With PBEsol, we obtain for rhombohedral Al3GaN4 [R3m] a bulk modulus of 199 GPa.
Calculations on orthorhombic SnMg2K2Rb2Si [Amm2] with MACE-MPA-0 (machine-learned potential) yield a bulk modulus of 12 GPa.
Calculations on TiMo [C2/m] with r2SCAN yield a bulk modulus of 175 GPa.
With MACE-MPA-0 (machine-learned potential), we obtain for Fe5Ni6Sn [C2/m] a bulk modulus of 165 GPa.
Calculations on tetragonal Cu2AgCo2 [I4mm] with EAM (force field) yield a bulk modulus of 130 GPa.
With PET-MAD-S 1.6 (machine-learned potential), we obtain for tetragonal AgRaSH [P4/nmm] a bulk modulus of 44 GPa.
Calculations on orthorhombic Cu2Ag2EuLaGe4 [C222] with SevenNet-0 (machine-learned potential) yield a bulk modulus of 77 GPa.
Calculations on trigonal HfTiScN [P-3m1] with r2SCAN yield a bulk modulus of 127 GPa.